Computed values

Within optB88-vdW, Mg2CdHgZnTe5 (Cm) is found to have a hole mass (harmonic mean over directions) of 0.221 m_e.
Ba2Ag5BiSe3S3 (Cm) was studied in rev-vdW-DF2, where its hole mass (harmonic mean over directions) equals 0.930 m_e.
Within rVV10, BiN2F5 (Immm) (remark: doubtful) is found to have a hole mass (harmonic mean over directions) of 6.815 m_e.
AgIn2GaF6 (P-3m1) was studied in DFT-LDA (remark: doubtful), where its hole mass (harmonic mean over directions) equals 1.378 m_e.
Li2CdSiS3Te (Cm) was studied in MS1, where its hole mass (harmonic mean over directions) equals 1.078 m_e.
CaAg2SiS4 (I-42m) was studied in DFT (PBEsol), where its hole mass (harmonic mean over directions) equals 0.613 m_e, its shear modulus (Hill average) equals 10.34 GPa, its Young's modulus (Hill average) equals 29.26 GPa, its elastic constant C11 equals 85.04 GPa and its elastic constant C12 equals 71.65 GPa.
Within LAK, GaAl3Sb3As (R3m) is found to have a hole mass (harmonic mean over directions) of 0.160 m_e.
Within r²SCAN+D3(BJ), Al2NP (P-4m2) is found to have a hole mass (harmonic mean over directions) of 0.485 m_e.
Cd2Mg3STe4 (R3m) was studied in r2SCAN meta-GGA, where its hole mass (harmonic mean over directions) equals 0.400 m_e.
KYF4 (potassium yttrium tetrafluoride) (P4/mmm) was studied in TPSS (remark: doubtful), where its hole mass (harmonic mean over directions) equals 2.488 m_e.
Within OFR2, Zr2N2O (I4/mmm) (remark: doubtful) is found to have a hole mass (harmonic mean over directions) of 0.761 m_e.
Within DFT (PBEsol), Sc2O2S (scandium oxysulfide) (P-3m1) is found to have a hole mass (harmonic mean over directions) of 0.678 m_e, a shear modulus (Hill average) of 78.50 GPa, a Young's modulus (Hill average) of 200.2 GPa, an elastic constant C11 of 243.9 GPa and an elastic constant C12 of 107.3 GPa.
In3Ga3Sb2As4 (Cm) was studied in HSE06 hybrid DFT, where its hole mass (harmonic mean over directions) equals 0.074 m_e.
KCoSe2 (R3m) was studied in HISS+SOC (remark: doubtful), where its hole mass (harmonic mean over directions) equals 0.491 m_e.
Al3P2As (I-4m2) was studied in DFT (PBEsol), where its hole mass (harmonic mean over directions) equals 0.306 m_e, its shear modulus (Hill average) equals 43.62 GPa, its Young's modulus (Hill average) equals 111.1 GPa, its elastic constant C11 equals 149.2 GPa and its elastic constant C12 equals 34.78 GPa.
Within r²SCAN+D3(BJ), ZrTeS4 (P2/m) is found to have a hole mass (harmonic mean over directions) of 0.215 m_e.
Ca2PtH4 (I4/mmm) was studied in DFT (PBEsol) (remark: doubtful: the gap is so narrow that the bands may be inverted), where its hole mass (harmonic mean over directions) equals 0.355 m_e.
Within N12, CuAlI4 (I-4) (remark: doubtful) is found to have a hole mass (harmonic mean over directions) of 2.061 m_e.
Within DFT-LDA, MgZrIrIn (F-43m) is found to have a hole mass (harmonic mean over directions) of 0.558 m_e, a shear modulus (Hill average) of 54.67 GPa, a Young's modulus (Hill average) of 146.4 GPa, an elastic constant C11 of 179.1 GPa and an elastic constant C12 of 137.8 GPa.
MgAg2SnS4 (P-42m) was studied in r²SCAN+D3(BJ)-ATM, where its hole mass (harmonic mean over directions) equals 0.482 m_e.
Within TASK, InGa2P2As (Imm2) is found to have a hole mass (harmonic mean over directions) of 0.230 m_e.
Within DFT (PBEsol), Cs2SrPb2Se4 (C2/m) is found to have a hole mass (harmonic mean over directions) of 0.952 m_e, a shear modulus (Hill average) of 9.53 GPa, a Young's modulus (Hill average) of 24.59 GPa, a Poisson's ratio (Hill average) of 0.291 and a longitudinal speed of sound in a polycrystal of 2.387 km/s.
Within rSCAN, K2BaS2 (I4/mmm) is found to have a hole mass (harmonic mean over directions) of 6.687 m_e.
Na2SnGeCl6 (R3) was studied in EV93, where its hole mass (harmonic mean over directions) equals 0.835 m_e.
SrCd2TeO6 (R-3) was studied in HSE06 hybrid DFT (remark: doubtful), where its hole mass (harmonic mean over directions) equals 3.085 m_e.
Within HSE06 hybrid DFT, SrCaNBr (P-3m1) (remark: doubtful) is found to have a hole mass (harmonic mean over directions) of 4.108 m_e.
Within DFT (PBEsol), ScAl4P5 (I-4) (remark: doubtful) is found to have a hole mass (harmonic mean over directions) of 0.716 m_e.
RbLiWO4 (I-4) was studied in r2SCAN meta-GGA (remark: doubtful), where its hole mass (harmonic mean over directions) equals 4.598 m_e.
Within DFT (PBEsol), InGaAl4N6 (Cm) (remark: doubtful) is found to have a hole mass (harmonic mean over directions) of 0.877 m_e.
LiAuF4 (lithium tetrafluoroaurate) (I4/mcm) was studied in r²SCAN+D3(BJ), where its hole mass (harmonic mean over directions) equals 1.952 m_e.
Within r2SCAN meta-GGA, LiBaInSb2 (I-4m2) is found to have a hole mass (harmonic mean over directions) of 0.087 m_e.
Within r2SCAN meta-GGA, In2S2Te (Cc) is found to have a hole mass (harmonic mean over directions) of 0.673 m_e and a highest zone-centre vibration of the computed cell of 346.1 cm⁻¹.